Relaxed structures from a DFT study of O on C's site at the coherent twin boundary on (111) in C (Fd-3m)

They can include metastable forms and reference structures, such as a clean host or a free molecule. Learned potentials proposed many of the starting structures, and made any amorphous part.

A guest at one site (C431O), relaxed in r2SCAN:
432
Lattice="7.5515 -4.3599 0 0 8.7197 0 0 0 37.0507" pbc="T T T"
C 6.276 -2.191 1.509
C 2.498 -0.009 1.513
C 5.018 -0.01 1.508
C 7.536 -0.016 1.501
C 1.241 2.168 1.513
C 3.758 2.169 1.514
C 6.276 2.169 1.506
C 2.501 4.35 1.508
C 7.535 4.35 1.514
C 5.017 4.35 1.506
C 1.241 6.53 1.509
C 3.755 6.534 1.501
C 7.535 -2.919 2.031
C 3.757 -0.734 2.022
C 6.277 -0.739 2.02
C 2.496 1.44 2.033
C 5.018 1.443 2.022
C 7.535 1.432 2.009
C 1.243 3.62 2.022
C 3.759 3.623 2.022
C 6.276 3.623 2.024
C 2.499 5.805 2.02
C 5.008 5.808 2.009
C 1.24 7.985 2.031
C 7.535 1.425 3.536
C 5.002 5.812 3.536
C 7.529 -2.918 3.582
C 3.758 -0.732 3.563
C 6.276 -0.739 3.561
C 2.497 1.441 3.584
C 5.019 1.444 3.563
C 1.246 3.62 3.563
C 3.76 3.624 3.563
C 6.275 3.623 3.566
C 2.499 5.804 3.561
C 1.238 7.979 3.582
C 5.015 -1.457 4.072
C 7.539 -1.464 4.082
C 1.225 0.707 4.12
C 3.763 0.72 4.083
C 6.277 0.709 4.071
C 2.505 2.898 4.083
C 5.022 2.899 4.076
C 7.533 2.872 4.067
C 1.246 5.07 4.072
C 3.753 5.08 4.071
C 6.254 5.087 4.067
C 2.502 7.26 4.082
C 7.539 2.648 5.522
C 6.063 5.204 5.522
C 7.545 -1.465 5.622
C 5.011 -1.437 5.621
C 3.786 0.729 5.626
C 6.273 0.697 5.619
C 2.525 2.914 5.626
C 5.035 2.906 5.614
C 1.261 5.057 5.621
C 3.74 5.083 5.619
C 2.504 7.266 5.622
C 1.328 0.766 5.689
C 6.267 -2.174 6.124
C 5.026 -0.003 6.135
C 7.546 -0.013 6.136
C 3.783 2.184 6.136
C 6.29 2.155 6.119
C 2.511 4.354 6.135
C 5.012 4.369 6.119
C 1.251 6.513 6.124
C 3.762 6.541 6.136
C 2.549 0.005 6.152
C 1.279 2.204 6.152
O 0.231 0.133 6.334
C 3.783 -2.174 7.677
C 6.3 -2.179 7.674
C 0.086 0.049 7.74
C 2.548 0.007 7.693
C 5.048 0.006 7.678
C 1.28 2.202 7.693
C 3.793 2.189 7.678
C 6.315 2.189 7.662
C 0.01 4.362 7.677
C 2.529 4.368 7.678
C 5.054 4.373 7.662
C 1.263 6.545 7.674
C 5.047 -2.9 8.192
C 1.298 -0.722 8.226
C 3.797 -0.72 8.203
C 6.305 -0.722 8.194
C 0.024 1.484 8.225
C 2.539 1.465 8.205
C 5.053 1.465 8.192
C 1.276 3.647 8.203
C 3.796 3.642 8.192
C 6.328 3.653 8.159
C 0.012 5.82 8.192
C 2.527 5.821 8.194
C 6.318 3.647 9.748
C 5.05 -2.899 9.76
C 1.286 -0.721 9.777
C 3.796 -0.719 9.766
C 6.308 -0.718 9.762
C 0.019 1.473 9.777
C 2.536 1.464 9.768
C 5.052 1.464 9.759
C 1.276 3.646 9.766
C 3.794 3.643 9.759
C 0.015 5.822 9.76
C 2.532 5.821 9.762
C 3.792 -2.172 10.28
C 6.307 -2.169 10.284
C 0.02 0.011 10.282
C 2.539 0.009 10.288
C 5.052 0.01 10.28
C 1.278 2.194 10.288
C 3.794 2.19 10.28
C 6.311 2.192 10.272
C 0.015 4.37 10.28
C 2.535 4.37 10.28
C 5.054 4.369 10.272
C 1.276 6.546 10.284
C 3.791 -2.172 11.82
C 6.307 -2.171 11.822
C 0.016 0.009 11.821
C 2.535 0.009 11.824
C 5.05 0.009 11.82
C 1.276 2.19 11.824
C 3.793 2.189 11.82
C 6.309 2.191 11.816
C 0.015 4.369 11.82
C 2.534 4.368 11.82
C 5.052 4.367 11.816
C 1.274 6.546 11.822
C 6.308 -3.625 12.334
C 2.533 -1.446 12.335
C 5.049 -1.445 12.335
C 1.274 0.735 12.336
C 3.792 0.736 12.336
C 6.308 0.736 12.333
C 0.015 2.916 12.335
C 2.534 2.916 12.336
C 5.05 2.915 12.332
C 1.274 5.094 12.335
C 3.792 5.094 12.333
C 0.015 7.274 12.334
C 6.306 -3.626 13.875
C 2.531 -1.447 13.876
C 5.047 -1.446 13.875
C 1.272 0.734 13.876
C 3.79 0.734 13.876
C 6.306 0.735 13.874
C 0.013 2.914 13.876
C 2.531 2.914 13.876
C 5.048 2.914 13.874
C 1.272 5.093 13.875
C 3.79 5.093 13.874
C 0.013 7.274 13.875
C 5.047 -2.9 14.389
C 1.271 -0.72 14.389
C 3.789 -0.72 14.389
C 6.305 -0.719 14.389
C 0.013 1.46 14.389
C 2.53 1.46 14.389
C 5.048 1.461 14.389
C 1.272 3.64 14.389
C 3.789 3.64 14.389
C 6.306 3.64 14.389
C 0.013 5.82 14.389
C 2.53 5.82 14.389
C 5.045 -2.901 15.93
C 1.269 -0.721 15.93
C 3.787 -0.721 15.93
C 6.304 -0.72 15.93
C 0.011 1.459 15.93
C 2.528 1.459 15.93
C 5.046 1.459 15.93
C 1.27 3.639 15.93
C 3.787 3.639 15.93
C 6.304 3.639 15.93
C 0.011 5.819 15.93
C 2.528 5.819 15.93
C 3.786 -2.174 16.443
C 6.303 -2.174 16.443
C 0.01 0.005 16.443
C 2.528 0.005 16.444
C 5.045 0.006 16.443
C 1.269 2.185 16.444
C 3.786 2.186 16.444
C 6.303 2.185 16.444
C 0.01 4.365 16.443
C 2.528 4.365 16.443
C 5.045 4.365 16.444
C 1.269 6.545 16.443
C 3.784 -2.176 17.984
C 6.301 -2.175 17.984
C 0.008 0.004 17.984
C 2.526 0.004 17.984
C 5.043 0.004 17.984
C 1.267 2.184 17.984
C 3.784 2.184 17.984
C 6.301 2.184 17.984
C 0.008 4.364 17.984
C 2.526 4.364 17.984
C 5.043 4.364 17.984
C 1.267 6.544 17.984
C 6.301 -3.629 18.498
C 2.525 -1.449 18.498
C 5.042 -1.449 18.498
C 1.266 0.731 18.498
C 3.784 0.731 18.498
C 6.301 0.731 18.498
C 0.008 2.911 18.498
C 2.525 2.911 18.498
C 5.042 2.911 18.498
C 1.266 5.091 18.498
C 3.784 5.091 18.498
C 0.008 7.27 18.498
C 6.299 -3.63 20.039
C 2.523 -1.45 20.039
C 5.04 -1.45 20.039
C 1.264 0.73 20.039
C 3.782 0.73 20.039
C 6.299 0.73 20.039
C 0.006 2.91 20.039
C 2.523 2.909 20.039
C 5.04 2.91 20.039
C 1.265 5.089 20.039
C 3.782 5.089 20.039
C 0.006 7.269 20.039
C 5.04 -2.904 20.553
C 1.264 -0.724 20.553
C 3.781 -0.724 20.553
C 6.298 -0.724 20.553
C 0.005 1.456 20.553
C 2.522 1.456 20.553
C 5.04 1.456 20.553
C 1.264 3.636 20.553
C 3.781 3.636 20.553
C 6.298 3.636 20.553
C 0.005 5.816 20.553
C 2.522 5.816 20.553
C 5.038 -2.905 22.094
C 1.262 -0.725 22.094
C 3.779 -0.725 22.094
C 6.296 -0.725 22.094
C 0.003 1.455 22.094
C 2.521 1.455 22.094
C 5.038 1.455 22.094
C 1.262 3.635 22.094
C 3.779 3.635 22.094
C 6.296 3.635 22.094
C 0.003 5.815 22.094
C 2.521 5.815 22.094
C 3.779 -2.179 22.607
C 6.296 -2.179 22.607
C 0.003 0.001 22.607
C 2.52 0.001 22.607
C 5.037 0.001 22.607
C 1.261 2.181 22.607
C 3.779 2.181 22.607
C 6.296 2.181 22.607
C 0.003 4.361 22.607
C 2.52 4.361 22.607
C 5.037 4.361 22.607
C 1.261 6.541 22.607
C 3.777 -2.18 24.148
C 6.294 -2.18 24.148
C 0.001 0 24.148
C 2.518 0 24.148
C 5.035 0 24.148
C 1.259 2.18 24.148
C 3.777 2.18 24.148
C 6.294 2.18 24.148
C 0.001 4.36 24.148
C 2.518 4.36 24.148
C 5.035 4.36 24.148
C 1.259 6.54 24.148
C 6.293 -3.634 24.662
C 2.517 -1.454 24.662
C 5.035 -1.454 24.662
C 1.259 0.726 24.662
C 3.776 0.726 24.662
C 6.293 0.726 24.662
C 0 2.906 24.662
C 2.517 2.906 24.662
C 5.035 2.906 24.662
C 1.259 5.086 24.662
C 3.776 5.086 24.662
C 0 7.266 24.662
C 5.033 -1.455 26.202
C 7.55 -1.455 26.202
C 1.257 0.725 26.202
C 3.774 0.725 26.202
C 6.291 0.725 26.202
C 2.515 2.905 26.202
C 5.033 2.905 26.202
C 7.55 2.905 26.202
C 1.257 5.085 26.202
C 3.774 5.085 26.202
C 6.291 5.085 26.202
C 2.515 7.265 26.202
C 7.549 -2.908 26.719
C 3.773 -0.728 26.719
C 6.291 -0.728 26.719
C 2.515 1.451 26.719
C 5.032 1.451 26.719
C 7.549 1.451 26.719
C 1.256 3.631 26.719
C 3.773 3.631 26.719
C 6.291 3.631 26.719
C 2.515 5.811 26.719
C 5.032 5.811 26.719
C 1.256 7.991 26.719
C 7.547 -2.91 28.284
C 3.771 -0.73 28.284
C 6.288 -0.73 28.284
C 2.513 1.45 28.284
C 5.03 1.45 28.284
C 7.547 1.45 28.284
C 1.254 3.63 28.284
C 3.771 3.63 28.284
C 6.288 3.63 28.284
C 2.513 5.81 28.284
C 5.03 5.81 28.284
C 1.254 7.99 28.284
C 5.029 -1.457 28.801
C 7.546 -1.457 28.801
C 1.253 0.723 28.801
C 3.771 0.723 28.801
C 6.288 0.723 28.801
C 2.512 2.903 28.801
C 5.029 2.903 28.801
C 7.546 2.903 28.801
C 1.253 5.083 28.801
C 3.771 5.083 28.801
C 6.288 5.083 28.801
C 2.512 7.263 28.801
C 5.027 -1.458 30.341
C 7.544 -1.458 30.341
C 1.251 0.722 30.341
C 3.769 0.722 30.341
C 6.286 0.722 30.341
C 2.51 2.902 30.341
C 5.027 2.902 30.341
C 7.544 2.902 30.341
C 1.251 5.082 30.341
C 3.769 5.082 30.341
C 6.286 5.082 30.341
C 2.51 7.262 30.341
C 6.285 -2.185 30.854
C 2.509 -0.005 30.854
C 5.027 -0.005 30.854
C 7.544 -0.005 30.854
C 1.251 2.175 30.854
C 3.768 2.175 30.854
C 6.285 2.175 30.854
C 2.509 4.355 30.854
C 5.027 4.355 30.854
C 7.544 4.355 30.854
C 1.251 6.535 30.854
C 3.768 6.535 30.854
C 6.283 -2.186 32.395
C 2.507 -0.006 32.395
C 5.025 -0.006 32.395
C 7.542 -0.006 32.395
C 1.249 2.174 32.395
C 3.766 2.174 32.395
C 6.283 2.174 32.395
C 2.507 4.354 32.395
C 5.025 4.354 32.395
C 7.542 4.354 32.395
C 1.249 6.534 32.395
C 3.766 6.534 32.395
C 7.541 -2.913 32.909
C 3.765 -0.733 32.909
C 6.283 -0.733 32.909
C 2.507 1.447 32.909
C 5.024 1.447 32.909
C 7.541 1.447 32.909
C 1.248 3.627 32.909
C 3.765 3.627 32.909
C 6.282 3.627 32.909
C 2.507 5.807 32.909
C 5.024 5.807 32.909
C 1.248 7.987 32.909
C 7.539 -2.915 34.449
C 3.763 -0.734 34.45
C 6.281 -0.734 34.45
C 7.539 1.446 34.45
C 1.247 3.625 34.45
C 2.505 5.806 34.45
C 5.022 5.806 34.45
C 1.246 7.986 34.449
C 2.505 1.446 34.45
C 5.022 1.446 34.45
C 3.763 3.626 34.45
C 6.28 3.626 34.45
C 5.022 -1.461 34.963
C 7.539 -1.462 34.963
C 1.246 0.719 34.964
C 3.763 0.719 34.964
C 6.28 0.719 34.963
C 2.504 2.898 34.964
C 5.021 2.898 34.964
C 7.539 2.899 34.964
C 1.246 5.079 34.963
C 3.763 5.079 34.963
C 6.28 5.078 34.964
C 2.504 7.26 34.963
C 5.02 -1.462 36.504
C 7.538 -1.464 36.503
C 1.244 0.718 36.506
C 3.76 0.718 36.506
C 6.278 0.717 36.504
C 2.502 2.897 36.506
C 5.019 2.897 36.505
C 7.537 2.898 36.505
C 1.244 5.077 36.504
C 3.761 5.078 36.504
C 6.279 5.077 36.505
C 2.501 7.259 36.503
C 6.279 -2.19 37.018
C 2.501 -0.008 37.02
C 5.019 -0.009 37.018
C 7.537 -0.013 37.014
C 1.243 2.169 37.02
C 3.759 2.17 37.021
C 6.277 2.171 37.017
C 2.502 4.351 37.018
C 5.019 4.35 37.017
C 7.537 4.351 37.021
C 1.243 6.532 37.018
C 3.758 6.533 37.014

A guest at one site (C431O), relaxed in r2SCAN:
432
Lattice="7.5515 -4.3599 0 0 8.7197 0 0 0 37.0507" pbc="T T T"
C 7.54 -4.354 1.512
C 3.764 -2.173 1.512
C 6.281 -2.173 1.51
C 2.505 0.007 1.512
C 5.021 0.008 1.508
C 7.539 0.007 1.51
C 1.247 2.186 1.513
C 3.764 2.186 1.512
C 6.281 2.186 1.512
C 2.506 4.367 1.512
C 5.023 4.366 1.512
C 1.248 6.547 1.512
C 7.54 -2.901 2.025
C 1.247 -0.719 2.027
C 3.763 -0.719 2.025
C 6.277 -0.717 2.019
C 2.505 1.46 2.027
C 5.021 1.46 2.025
C 7.54 1.46 2.025
C 1.247 3.64 2.025
C 3.764 3.639 2.027
C 6.281 3.639 2.026
C 2.506 5.821 2.026
C 5.022 5.819 2.025
C 7.537 -2.898 3.566
C 1.247 -0.717 3.569
C 3.762 -0.719 3.568
C 6.275 -0.716 3.554
C 2.504 1.461 3.571
C 5.021 1.46 3.568
C 7.54 1.461 3.566
C 1.243 3.641 3.566
C 3.761 3.638 3.569
C 6.28 3.639 3.569
C 2.505 5.821 3.569
C 5.022 5.819 3.566
C 2.505 -1.443 4.084
C 5.02 -1.446 4.077
C 7.525 -1.438 4.064
C 1.247 0.736 4.087
C 3.762 0.734 4.085
C 6.279 0.736 4.077
C 2.503 2.912 4.087
C 5.019 2.911 4.084
C 7.541 2.914 4.081
C 1.247 5.094 4.081
C 3.764 5.091 4.081
C 6.281 5.092 4.081
C 5.022 -1.451 5.617
C 2.508 -1.447 5.63
C 7.524 -1.438 5.588
C 1.245 0.747 5.633
C 3.768 0.731 5.632
C 6.284 0.736 5.617
C 2.492 2.908 5.633
C 5.024 2.911 5.63
C 7.544 2.916 5.621
C 1.248 5.093 5.621
C 3.764 5.087 5.621
C 6.282 5.091 5.621
C 7.546 -4.351 6.138
C 6.274 -2.175 6.128
C 5.031 0.002 6.136
C 7.538 0.013 6.128
C 1.209 2.208 6.138
C 6.29 2.188 6.135
C 2.507 4.36 6.138
C 5.024 4.362 6.137
C 1.252 6.547 6.137
C 3.767 6.538 6.135
C 2.512 0.022 6.155
C 3.754 2.173 6.155
C 1.062 2.293 7.592
C 6.257 -2.187 7.674
C 2.559 -0.089 7.684
C 0 0.02 7.674
C 5.046 -0.007 7.675
C 7.54 0.034 7.674
C 3.873 2.188 7.684
C 6.317 2.194 7.676
C 2.5 4.349 7.674
C 5.032 4.354 7.676
C 1.262 6.545 7.676
C 3.775 6.511 7.676
C 7.532 -2.878 8.167
C 3.798 -0.773 8.195
C 1.267 -0.706 8.205
C 6.291 -0.726 8.191
C 5.086 1.457 8.195
C 1.224 3.635 8.167
C 3.762 3.615 8.205
C 6.299 3.64 8.192
C 0.002 5.835 8.191
C 2.514 5.804 8.192
C 5.016 5.801 8.191
O 2.839 1.267 8.359
C 0.008 1.454 9.739
C 1.262 3.625 9.739
C 1.268 -0.727 9.764
C 3.792 -0.748 9.766
C 6.301 -0.732 9.756
C 2.573 1.421 9.835
C 5.061 1.449 9.766
C 3.781 3.625 9.764
C 6.303 3.631 9.758
C 0.011 5.812 9.758
C 2.524 5.806 9.758
C 5.04 5.803 9.758
C 1.278 2.169 10.234
C 6.305 -2.186 10.272
C 0.009 0.002 10.27
C 2.538 -0.024 10.297
C 5.05 -0.009 10.278
C 3.807 2.174 10.297
C 6.311 2.177 10.282
C 0.011 4.352 10.272
C 2.519 4.351 10.27
C 5.044 4.353 10.278
C 1.269 6.535 10.278
C 3.787 6.526 10.282
C 6.305 -2.187 11.813
C 0.011 -0.004 11.814
C 2.531 -0.014 11.832
C 5.047 -0.008 11.819
C 1.278 2.169 11.804
C 3.795 2.175 11.832
C 6.307 2.175 11.821
C 0.011 4.353 11.813
C 2.526 4.352 11.814
C 5.045 4.353 11.818
C 1.27 6.533 11.818
C 3.787 6.529 11.821
C 6.304 -3.638 12.33
C 5.047 -1.461 12.332
C 1.27 0.719 12.329
C 3.791 0.718 12.339
C 6.306 0.72 12.332
C 0.014 2.898 12.322
C 2.529 2.9 12.329
C 5.05 2.902 12.338
C 1.269 5.079 12.33
C 3.786 5.078 12.332
C 0.012 7.262 12.332
C 2.529 7.255 12.338
C 6.304 -3.639 13.872
C 5.046 -1.46 13.873
C 1.269 0.721 13.872
C 3.788 0.72 13.877
C 6.304 0.72 13.873
C 0.013 2.899 13.868
C 2.527 2.9 13.872
C 5.047 2.901 13.876
C 1.269 5.08 13.872
C 3.786 5.079 13.873
C 0.011 7.261 13.873
C 2.528 7.258 13.876
C 5.045 -2.913 14.386
C 1.269 -0.733 14.387
C 3.787 -0.734 14.389
C 6.304 -0.734 14.385
C 0.01 1.447 14.385
C 2.527 1.447 14.387
C 5.046 1.447 14.389
C 1.269 3.627 14.385
C 3.786 3.627 14.387
C 6.304 3.628 14.388
C 0.01 5.807 14.386
C 2.527 5.806 14.388
C 5.043 -2.912 15.928
C 1.268 -0.732 15.928
C 3.785 -0.733 15.929
C 6.303 -0.733 15.927
C 0.009 1.448 15.927
C 2.526 1.448 15.928
C 5.044 1.448 15.929
C 1.267 3.628 15.927
C 3.784 3.628 15.928
C 6.302 3.628 15.929
C 0.009 5.808 15.928
C 2.526 5.807 15.929
C 3.784 -2.186 16.442
C 6.302 -2.185 16.441
C 0.009 -0.005 16.442
C 2.526 -0.005 16.442
C 5.044 -0.006 16.442
C 1.267 2.175 16.442
C 3.784 2.175 16.442
C 6.302 2.175 16.442
C 0.009 4.355 16.441
C 2.525 4.354 16.442
C 5.043 4.355 16.442
C 1.267 6.535 16.442
C 3.783 -2.185 17.983
C 6.3 -2.184 17.983
C 0.007 -0.004 17.983
C 2.524 -0.004 17.983
C 5.042 -0.005 17.983
C 1.266 2.176 17.983
C 3.783 2.175 17.983
C 6.3 2.176 17.983
C 0.007 4.355 17.983
C 2.524 4.355 17.983
C 5.041 4.355 17.983
C 1.266 6.535 17.983
C 6.3 -3.637 18.497
C 2.524 -1.457 18.497
C 5.041 -1.458 18.497
C 1.265 0.723 18.497
C 3.783 0.722 18.497
C 6.3 0.722 18.497
C 0.007 2.902 18.497
C 2.524 2.902 18.497
C 5.041 2.902 18.497
C 1.265 5.082 18.497
C 3.782 5.082 18.497
C 0.007 7.262 18.497
C 6.298 -3.636 20.038
C 2.522 -1.457 20.038
C 5.04 -1.457 20.038
C 1.264 0.723 20.038
C 3.781 0.723 20.038
C 6.298 0.723 20.038
C 0.005 2.903 20.038
C 2.522 2.903 20.038
C 5.04 2.903 20.038
C 1.264 5.083 20.038
C 3.781 5.083 20.038
C 0.005 7.263 20.038
C 5.039 -2.91 20.552
C 1.263 -0.73 20.552
C 3.781 -0.73 20.552
C 6.298 -0.73 20.552
C 0.005 1.45 20.552
C 2.522 1.45 20.552
C 5.039 1.45 20.552
C 1.263 3.63 20.552
C 3.781 3.63 20.552
C 6.298 3.63 20.552
C 0.005 5.81 20.552
C 2.522 5.81 20.552
C 5.038 -2.909 22.093
C 1.262 -0.729 22.093
C 3.779 -0.729 22.093
C 6.296 -0.729 22.093
C 0.003 1.451 22.093
C 2.521 1.451 22.093
C 5.038 1.451 22.093
C 1.262 3.631 22.093
C 3.779 3.631 22.093
C 6.296 3.631 22.093
C 0.003 5.811 22.093
C 2.521 5.811 22.093
C 3.779 -2.182 22.607
C 6.296 -2.182 22.607
C 0.003 -0.002 22.607
C 2.52 -0.002 22.607
C 5.037 -0.002 22.607
C 1.262 2.178 22.607
C 3.779 2.178 22.607
C 6.296 2.178 22.607
C 0.003 4.358 22.607
C 2.52 4.358 22.607
C 5.037 4.358 22.607
C 1.262 6.538 22.607
C 3.777 -2.181 24.148
C 6.294 -2.181 24.148
C 0.002 -0.001 24.148
C 2.519 -0.001 24.148
C 5.036 -0.001 24.148
C 1.26 2.179 24.148
C 3.777 2.179 24.148
C 6.294 2.179 24.148
C 0.002 4.359 24.148
C 2.519 4.359 24.148
C 5.036 4.359 24.148
C 1.26 6.539 24.148
C 6.294 -3.634 24.662
C 2.518 -1.454 24.662
C 5.035 -1.454 24.662
C 1.26 0.726 24.662
C 3.777 0.726 24.662
C 6.294 0.726 24.662
C 0.001 2.906 24.662
C 2.518 2.906 24.662
C 5.035 2.906 24.662
C 1.26 5.086 24.662
C 3.777 5.086 24.662
C 0.001 7.266 24.662
C 6.293 -3.633 26.202
C 2.517 -1.453 26.202
C 5.034 -1.453 26.202
C 1.258 0.727 26.202
C 3.775 0.727 26.202
C 6.293 0.727 26.202
C 0 2.907 26.202
C 2.517 2.907 26.202
C 5.034 2.907 26.202
C 1.258 5.086 26.202
C 3.775 5.086 26.202
C 0 7.266 26.202
C 5.034 -2.906 26.719
C 7.551 -2.906 26.719
C 1.258 -0.726 26.719
C 3.775 -0.726 26.719
C 6.292 -0.726 26.719
C 2.516 1.453 26.719
C 5.034 1.453 26.719
C 7.551 1.453 26.719
C 1.258 3.633 26.719
C 3.775 3.633 26.719
C 6.292 3.633 26.719
C 2.516 5.813 26.719
C 5.032 -2.905 28.285
C 7.549 -2.905 28.285
C 1.256 -0.725 28.285
C 3.773 -0.725 28.285
C 6.29 -0.725 28.285
C 2.515 1.454 28.285
C 5.032 1.454 28.285
C 7.549 1.454 28.285
C 1.256 3.634 28.285
C 3.773 3.634 28.285
C 6.29 3.634 28.285
C 2.515 5.814 28.285
C 6.29 -3.632 28.802
C 2.514 -1.452 28.802
C 5.031 -1.452 28.802
C 7.549 -1.452 28.802
C 1.256 0.728 28.802
C 3.773 0.728 28.802
C 6.29 0.728 28.802
C 2.514 2.908 28.802
C 5.031 2.908 28.802
C 7.549 2.908 28.802
C 1.256 5.088 28.802
C 3.773 5.088 28.802
C 6.289 -3.631 30.342
C 2.513 -1.451 30.342
C 5.03 -1.451 30.342
C 7.547 -1.451 30.342
C 1.254 0.729 30.342
C 3.771 0.729 30.342
C 6.289 0.729 30.342
C 2.513 2.909 30.342
C 5.03 2.909 30.342
C 7.547 2.909 30.342
C 1.254 5.089 30.342
C 3.771 5.089 30.342
C 7.547 -4.357 30.856
C 3.771 -2.177 30.856
C 6.288 -2.177 30.856
C 2.512 0.003 30.856
C 5.03 0.003 30.856
C 7.547 0.003 30.856
C 1.254 2.182 30.856
C 3.771 2.182 30.856
C 6.288 2.182 30.856
C 2.512 4.362 30.856
C 5.03 4.362 30.856
C 1.254 6.542 30.856
C 7.545 -4.357 32.397
C 3.77 -2.177 32.397
C 6.287 -2.177 32.397
C 2.511 0.003 32.397
C 5.028 0.003 32.397
C 7.545 0.003 32.397
C 1.252 2.183 32.397
C 3.769 2.183 32.397
C 6.287 2.183 32.397
C 2.511 4.363 32.397
C 5.028 4.363 32.397
C 1.252 6.543 32.397
C 5.028 -2.903 32.911
C 7.545 -2.903 32.911
C 1.252 -0.723 32.911
C 3.769 -0.723 32.911
C 6.286 -0.723 32.911
C 2.51 1.457 32.911
C 5.028 1.457 32.911
C 7.545 1.457 32.911
C 1.252 3.637 32.911
C 3.769 3.637 32.911
C 6.286 3.637 32.911
C 2.511 5.817 32.911
C 5.026 -2.902 34.452
C 7.543 -2.902 34.452
C 1.25 -0.722 34.452
C 3.768 -0.722 34.452
C 6.285 -0.722 34.452
C 2.509 1.458 34.452
C 5.026 1.458 34.452
C 7.543 1.458 34.452
C 1.251 3.638 34.452
C 3.768 3.638 34.452
C 6.285 3.638 34.452
C 2.509 5.818 34.452
C 6.284 -3.629 34.966
C 2.509 -1.449 34.966
C 5.026 -1.449 34.966
C 7.543 -1.449 34.966
C 1.25 0.731 34.966
C 3.767 0.732 34.965
C 6.284 0.731 34.966
C 2.509 2.911 34.966
C 5.026 2.911 34.966
C 7.543 2.911 34.966
C 1.25 5.091 34.966
C 3.767 5.091 34.966
C 6.283 -3.628 36.507
C 2.507 -1.448 36.507
C 5.024 -1.448 36.507
C 7.542 -1.448 36.507
C 1.249 0.732 36.508
C 3.765 0.733 36.506
C 6.283 0.732 36.507
C 2.507 2.912 36.508
C 5.024 2.912 36.507
C 7.542 2.912 36.507
C 1.249 5.092 36.507
C 3.766 5.092 36.507
C 7.541 -4.355 37.021
C 3.765 -2.174 37.021
C 6.282 -2.175 37.02
C 2.507 0.006 37.021
C 5.022 0.007 37.019
C 7.541 0.006 37.02
C 1.248 2.186 37.022
C 3.765 2.186 37.021
C 6.282 2.186 37.021
C 2.507 4.366 37.021
C 5.024 4.365 37.021
C 1.249 6.546 37.021
